HSE06 run on FeSi-type ruthenium monosilicide, Sn replacing Si (Sn_Si) (remark: a charge may not be stable; a further charge may be stable; this method missed its lab check) finished: lowest charge state that is stable = -1 e